{"formula": "InGa2AsSb2", "sg": "I-4m2", "xc": "PBEsol", "E_f [eV/atom]": -0.1}
{"formula": "Lu2SbBi", "sg": "#166", "xc": "PBE+D3", "E_f [eV/atom]": -0.9}
{"formula": "In4PAs3", "sg": "#25", "xc": "PBE", "E_f [eV/atom]": -0.2}
{"formula": "YSc2InN4", "sg": "#10", "xc": "PET-MAD-S 1.6 (machine-learned potential)", "E_f [eV/atom]": -1.6}
{"formula": "NiCdO4", "sg": "#38", "xc": "PBEsol", "remark": "doubtful: it includes the strain energy of another functional's geometry", "E_f [eV/atom]": -0.3}
{"formula": "Pb3HgSnS5", "sg": "#107", "xc": "r2SCAN", "remark": "doubtful: it includes the strain energy of another functional's geometry", "E_f [eV/atom]": -0.5}
{"formula": "Ge3Sn", "sg": "#156", "xc": "PBEsol", "E_f [eV/atom]": 0.1}
{"formula": "LiCo2O3", "sg": "#15", "xc": "PBE", "remark": "doubtful: it includes the strain energy of another functional's geometry", "E_f [eV/atom]": -1.2}
{"formula": "Pb2ZrHfO6", "sg": "#38", "xc": "SevenNet-l3i5 (machine-learned potential)", "E_f [eV/atom]": -2.5}
{"formula": "TiTaRu2", "sg": "#10", "xc": "LDA", "E_f [eV/atom]": -0.2}
{"formula": "Cd5HgSe6", "sg": "#156", "xc": "PBEsol", "E_f [eV/atom]": -0.5}
{"formula": "Ge2Bi2STe4", "sg": "#8", "xc": "PET-OMAD-S (machine-learned potential)", "E_f [eV/atom]": -0.1}
{"formula": "CSi5", "sg": "#44", "xc": "PBE", "E_f [eV/atom]": 0.1}
{"formula": "Ga4Sb3Bi", "sg": "#9", "xc": "PBEsol", "E_f [eV/atom]": -0.1}
{"formula": "VMnB4", "sg": "#47", "xc": "PBE", "E_f [eV/atom]": -0.5}
{"formula": "K2Sn2PSb", "sg": "#156", "xc": "PET-MAD-S 1.6 (machine-learned potential)", "E_f [eV/atom]": -0.4}
{"formula": "Ta2HfNbCo6Ge2", "sg": "P3m1", "xc": "MACE-MPA-0 (machine-learned potential)", "E_f [eV/atom]": -0.4}
{"formula": "W4TiCN4", "sg": "#156", "xc": "PBE", "E_f [eV/atom]": -0.4}
{"formula": "Na2La2Zr3O10", "sg": "#139", "xc": "r2SCAN", "E_f [eV/atom]": -3.3}
{"formula": "Cu7Ni", "sg": "#225", "xc": "PBE", "remark": "doubtful: it includes the strain energy of another functional's geometry", "E_f [eV/atom]": 0.0}
{"formula": "Rb3VF8", "sg": "#186", "xc": "PBE+U", "E_f [eV/atom]": -3.0}
{"formula": "CdHgSSe", "sg": "#25", "xc": "PBE", "E_f [eV/atom]": -0.4}
{"formula": "SiGe", "sg": "#44", "xc": "PBEsol", "E_f [eV/atom]": 0.0}
{"formula": "IrCo3", "sg": "#187", "xc": "PET-OMat-S (machine-learned potential)", "E_f [eV/atom]": 0.0}
{"formula": "Li3AuBr4", "sg": "#139", "xc": "PW91", "remark": "doubtful: it includes the strain energy of another functional's geometry", "E_f [eV/atom]": -1.2}
{"formula": "AgCuPdSn", "sg": "#216", "xc": "LDA", "remark": "doubtful: it includes the strain energy of another functional's geometry", "E_f [eV/atom]": -0.1}
{"formula": "Al6N5As", "sg": "Cm", "xc": "PBEsol", "E_f [eV/atom]": -1.1}
{"formula": "CdHgS2", "sg": "#187", "xc": "rVV10", "E_f [eV/atom]": -0.2}
{"formula": "Mg2Bi2O7", "sg": "C2/m", "xc": "LDA", "remark": "doubtful: it includes the strain energy of another functional's geometry", "E_f [eV/atom]": -1.4}
{"formula": "Al3As2Sb", "sg": "I-4m2", "xc": "r2SCAN", "E_f [eV/atom]": -0.5}
{"formula": "BiInSb2Te6", "sg": "#160", "xc": "r2SCAN", "remark": "doubtful: it includes the strain energy of another functional's geometry", "E_f [eV/atom]": -0.2}
{"formula": "niobia", "sg": "#59", "xc": "AM05", "remark": "doubtful: it includes the strain energy of another functional's geometry", "E_f [eV/atom]": -2.7, "measured": "Nb2O5 (phase not stated): formation enthalpy = -463.2 kcal/mol (298 K)"}